First-principles data

Formula & Space group & Case & Method & Remark & Substitution energy [eV] \\
\hline
HfSe3 & P21/m & Cr substituting for Hf, 1 in 8 & r2SCAN & doubtful: it includes the strain energy of another functional's geometry & 3.52 \\
PbSnS$_2$ & P-1 & Ga substituting for Sn, 1 out of 8 & AM05 & doubtful: it includes the strain energy of another functional's geometry & 0.45 \\
Sr$_2$Ag & C2/m & Ba substituting for Sr (3-fold site), 1 out of 24 & PET-OMAD-S (machine-learned potential) & - & 0.14 \\
double perovskite Sr$_2$AlNbO$_6$ & - & Ni substituting for Nb, 1 out of 4 & HSE06 & doubtful: it includes the strain energy of another functional's geometry & 10.89 \\
Pd$_3$Cu$_7$ & P-1 & Zn substituting for Pd (next to 12 Cu), 1 out of 9 & PBEsol & - & -0.07 \\
TiPd$_2$ & I4/mmm & Sn substituting for Ti, 1 out of 9 & r2SCAN+SOC & - & 0.47 \\
delta-LiAlO$_2$ & - & Hg substituting for Al, 1 out of 10 & PBEsol & - & 9.86 \\
In4PAsSb2 & Amm2 & S substituting for As, 1 in 4 & PET-OMAD-S (machine-learned potential) & - & -0.55 \\
MgScNi$_4$ & F-43m & Zn substituting for Ni, 1 out of 16 & MS0 & doubtful: it includes the strain energy of another functional's geometry & 0.04 \\
Cs3MnH5 & I4/mcm & Ba substituting for Cs (8-fold site), 1 in 12 & LDA & doubtful: it includes the strain energy of another functional's geometry & -0.79 \\
Ta$_4$CuGa & P4/mcc & Ti substituting for Ta, 1 out of 16 & GAM & - & 0.03 \\
P$_2$Se & P2$_1$/m & I substituting for Se, 1 out of 8 & PET-OMat-S+D3(BJ) (machine-learned potential) & - & 0.28 \\
Sr2HfPtO6 & C2/m & Bi substituting for Hf, 1 in 4 & PBEsol & - & 8.40 \\
AgZn$_7$Ga$_4$ & P-3m1 & Mg substituting for Ag, 1 out of 4 & SevenNet-l3i5 (machine-learned potential) & - & -0.22 \\
Ga$_8$PAs$_6$Sb & Pm & Sn substituting for As (site 6 of 6), 1 out of 12 & r2SCAN & - & 1.72 \\
InGa4AlP6 & C2 & Sn substituting for In, 1 in 4 & HSE06 & doubtful & 1.80 \\